Calculated properties

formula, symmetry, functional, result
Ga3V12P, Pmmm, r²SCAN, orbital-resolved DOS at EF for V 3d (eV⁻¹ per V atom) 1.22; orbital-resolved DOS at EF for Ga 4s (eV⁻¹ per Ga atom) 0.021; orbital-resolved DOS at EF for Ga 4p (eV⁻¹ per Ga atom) 0.29; orbital-resolved DOS at EF for P 3p (eV⁻¹ per P atom) 0.11
Ga4AuLa5, P4/mmm, r²SCAN, orbital-resolved DOS at EF for La 5d (eV⁻¹ per La atom) 0.80; orbital-resolved DOS at EF for La 4f (eV⁻¹ per La atom) 0.094; orbital-resolved DOS at EF for Au 5d (eV⁻¹ per Au atom) 0.19; orbital-resolved DOS at EF for Ga 4s (eV⁻¹ per Ga atom) 0.037; orbital-resolved DOS at EF for Ga 4p (eV⁻¹ per Ga atom) 0.39